Calculated properties

Formula	System	Functional	Remark	+2/+1 trap level above the valence band edge of 4H-SiC [eV]
C vacancy near the interface of SiO2 on 4H-SiC(11-20)	0.8 Å into the 4H-SiC from interface 2, at a site bonded to 1 O + 3 Si	r2SCAN	one site in one model; a metastable level in HSE06; the defect moves or rebonds away from this site; the same calculation in HSE06 missed its lab check	1.84